formula; symmetry; theory; result
1T-TiSe2; P-3m1; r2SCAN+rVV10; minimum Ti–Se interatomic distance 2.55 Å
trigonal BaSrAu; P3m1; r2SCAN+rVV10; "minimum Sr–Au interatomic distance 3.13 Å; minimum Ba–Au interatomic distance 3.23 Å"
monoclinic CaVO3; C2/m; r²SCAN; "minimum V–O interatomic distance 1.91 Å; minimum Ca–O interatomic distance 2.34 Å"
TiCuSn; P63mc; r²SCAN; "minimum Cu–Sn interatomic distance 2.54 Å; minimum Ti–Cu interatomic distance 2.80 Å"
hexagonal WSeS; P-6m2; r2SCAN+rVV10; "minimum W–S interatomic distance 2.42 Å; minimum W–Se interatomic distance 2.52 Å"
triclinic CsTaH2Cl8; P-1; r2SCAN+rVV10; "minimum H–Cl interatomic distance 1.30 Å; minimum Ta–Cl interatomic distance 2.35 Å; minimum Cs–Cl interatomic distance 3.57 Å"
tetragonal EuRh2As2; I4/mmm; r²SCAN; "minimum Rh–As interatomic distance 2.45 Å; minimum Eu–As interatomic distance 3.24 Å"
orthorhombic Mg2Pt5Ga; Pbam; r²SCAN; "minimum Pt–Ga interatomic distance 2.59 Å; minimum Mg–Pt interatomic distance 2.70 Å"
rhombohedral SrRu2O8; R-3; r²SCAN; "minimum Ru–O interatomic distance 1.72 Å; minimum Sr–O interatomic distance 2.53 Å"
monoclinic HfTaSe4; P2/m; r2SCAN+rVV10; "minimum Ta–Se interatomic distance 2.60 Å; minimum Hf–Se interatomic distance 2.65 Å"
monoclinic ordered Ga0.25Al0.75N; Cm; r²SCAN; "minimum Al–N interatomic distance 1.88 Å; minimum Ga–N interatomic distance 1.93 Å"
monoclinic ZnMoO4; -; r²SCAN; "minimum Mo–O interatomic distance 1.78 Å; minimum Zn–O interatomic distance 2.01 Å"